First-principles data

(10-10)-oriented Zr3Pt2AuAl3 surface (P-62m), 5.9 Å thin film by r2SCAN+SOC => surface energy 2.13 J/m²
ScZrRuFe (F-43m), (110) surface, 4.5 Å film by HSE03 (remark: doubtful: it includes the strain energy of another functional's geometry) => surface energy 1.57 J/m²